Simulation summary

## Mo(CH2CHCHCH2)3 adsorbed on Mo(110) precovered with 9.1 O per nm², 1.75 nm² cell
RPBE//rev-vdW-DF2 results
remark: the same calculation in rev-vdW-DF2 missed its lab check on clean surfaces; an adsorbed state may be short-lived
ΔΔE_ads vs. clean surface (positive = weaker binding): 4.47 eV

## a single Au adatom on Al(111) under 3% of biaxial tension
r2SCAN+rVV10 results
nearest-neighbour distance to Al at the saddle point for the most facile hop: 2.42 Å
height above the topmost atom of the clean surface at the saddle point of the lowest-barrier hop: 1.58 Å
q_Bader at the saddle point of the easiest hop: -1.67 e
adatom spin moment magnitude (Hirshfeld) at the lowest-barrier hopping saddle point: 0.00 Bohr magnetons

## Ti (P63/mmc), V solute atom at an Ti lattice site near the I2 SF on (0001)
RPBE on r2SCAN geometries results
remark: not checked against measurements; this method finds another magnetic state
E_seg at the site nearest the fault plane, negative for binding: -0.096 eV

## Si-H bond cleavage in Si(SiH3)3-H (Si cluster model) by aqueous F⁻, 4 added explicit waters, c(etchant) = 1 mol/L, along the associative path
LC-ωPBE-D3(BJ)/SMD//B3LYP-D4 results
remark: this method missed its lab check
ΔG‡ at 25 °C (maximum rise in G from the reactants or any prior minimum): 125.1 kJ mol⁻¹
log10(k_Eyring/s⁻¹) per bond at 25 °C with 1 mol/L etchant: -9.1